According to r²SCAN, the (100) surface of YTiNbIr2 in I-4m2 (4.3 Å film) has an average nearest-neighbour interatomic distance of 2.478 Å, a distance between the top and bottom atomic planes of the slab of 2.278 Å and a min. internuclear distance of 2.336 Å. At the r²SCAN+rVV10 level, a neutral B_{i} center in V-phase AlSc2Si2 (supercell size: 30 atoms, reference: pure elements) shows a formation energy of 1.0 eV. At the HSE06 level, a (101)-oriented surface of tetragonal MgRh5Ta4 in P4/mmm, tetragonal (11.4-Å-thick slab) shows a WF of 4.0 eV. At the PET-OMat-S+D3(BJ) (machine-learned potential) level, a neutral V_{S} center in orthorhombic Cd4SSeTe2 in Pmm2, orthorhombic (supercell size: 32 atoms, reference: pure elements) shows a formation energy of 2.7 eV. According to SCAN, an As_{Te} center in rhombohedral Ge2SeTe in R3m, rhombohedral (substitution level 1/7) (remark: doubtful: it includes the strain energy of another functional's geometry) has a substitution energy of 0.6 eV. At the HSE06 level, O substituting for N (site 4 of 4) in Hf5TiN6 in P2/m (1 in 12) shows a DOS near EF (about ±0.4 eV) of 0.279 states/eV per atom. At the r²SCAN level, tetragonal AgInLa4 in P4/mmm, tetragonal shows a DOS near EF (about ±0.2 eV) of 1.169 states/eV per atom. At the HSE06+D3(BJ) level, monoclinic SSe5Sn2Zr in Cm, monoclinic shows a calculated largest Eg near the Fermi energy of 0.629 eV and a calculated E_LUMO − E_HOMO of 0.629 eV. According to HSE06, a (110)-oriented surface of orthorhombic PS4Sb in C2221, orthorhombic (10.9-Å-thick slab) (remark: doubtful: the cells may differ in a second way, such as a distortion that only some of them made, so their differences needn't come from the stated change) has an electron affinity (EA) of 3.8 eV. According to r²SCAN+SOC, MgZr3Ti2 in P4/mmm (remark: doubtful: it includes the strain energy of another functional's geometry) has an E_f of 0.0 eV atom⁻¹. According to LAK, a neutral Al_{As} center in trigonal AlAs2Ti6 in P31m, trigonal (supercell size: 27 atoms, reference: pure elements) (remark: doubtful: it includes the strain energy of another functional's geometry) has a formation energy of 2.2 eV. According to PBEsol, a (11-20)-oriented surface of NiAs-type AlP in P63/mmc, hexagonal (10.7-Å-thick slab) has a surface energy of 1.0 J/m². At the PBEsol level, a (110)-oriented surface of cubic AgAlBaH6 in F-43m, cubic (10.8-Å-thick slab) shows an ionisation energy of 4.4 eV. At the r²SCAN level, a neutral Sb_{Zr} center (11-fold site) in trigonal Sb2SiZr6 in P31m, trigonal (27-atom simulation cell) (remark: doubtful: the average over energy may be far from the value at the Fermi level itself, and can even change the other way) shows a DOS near EF (about ±0.4 eV) of 0.512 states/eV per atom. At the r²SCAN level, a (11-20)-oriented surface of hexagonal In2IrMg4Pt in P-6m2, hexagonal (9.2-Å-thick slab) (remark: doubtful) shows a DOS near EF (about ±0.2 eV) of 0.472 states/eV per atom. At the rMS-RPBEl level, a neutral In vacancy in Cs2NaInH6 in Fm-3m (40-atom cell) (remark: doubtful: the moment doesn't fit the electron count, so bands are partly filled on this k-mesh) shows a net μ_spin per cell of 0.753 μB and a maximum site-projected spin moment of 0.069 μB. According to HSE06, the (010) surface of CsHgBrI2 in P21/m (10.1 Å film) has an average nearest-neighbour interatomic distance of 2.858 Å, a distance between the top and bottom atomic planes of the slab of 7.139 Å and a min. internuclear distance of 2.605 Å. At the r²SCAN+D3(BJ)-ATM+SOC level, a (001)-oriented surface of orthorhombic BCsF4 in Pnma, orthorhombic (11.5-Å-thick slab) shows an electron affinity (EA) of 0.6 eV. At the r²SCAN level, the (010) surface of ZrRhGe in Pnma (8.0 Å film) shows a DOS near EF (about ±0.2 eV) of 0.568 states/eV per atom. According to PET-OMat-S (machine-learned potential), TaNb3B4 in Pm-3m has a volume of 12 Å^3/atom. At the HSE06 level, hexagonal H3NNaO3P in P63, hexagonal shows a calculated largest Eg near the Fermi energy of 7.013 eV and a calculated E_LUMO − E_HOMO of 7.013 eV. According to r²SCAN, the (010) surface of TiNbNi in Ima2 (12.1 Å film) has an average nearest-neighbour interatomic distance of 2.507 Å, a distance between the top and bottom atomic planes of the slab of 10.57 Å and a min. internuclear distance of 2.406 Å. At the MVS level, a neutral Zr_{Sb} center in tetragonal Sb2Sc3Zr in P-4m2, tetragonal (24-atom simulation cell) shows a DOS near EF (about ±0.4 eV) of 0.795 states/eV per atom. At the OFR2 level, a (101) film of MgSc4Ag (about 13 Å thick) shows a DOS near EF (about ±0.2 eV) of 1.683 states/eV per atom.